Simulation summary

[HSE06 hybrid DFT] V_Ga near the interface of Al2O3 with the (110) face of In0.5Ga0.5As, 9.1 Å into the In0.5Ga0.5As from interface 2, the lower (110) face of In0.5Ga0.5As against Al2O3, at a site bonded to 4 As (remark: one site in one model; one charge is only metastable; the defect moves or rebonds away from this site; this method missed its lab check): 0/-1 trap level above the In0.5Ga0.5As valence band edge = 0.58 eV, conduction band minimum of In0.5Ga0.5As minus the (0/-1) charge transition level = -0.06 eV, Fermi level above the amorphous Al2O3 VBM at which charge states 0 and -1 have equal formation energy = 3.95 eV, trap depth below the conduction band of amorphous Al2O3, 0/-1 transition = 1.49 eV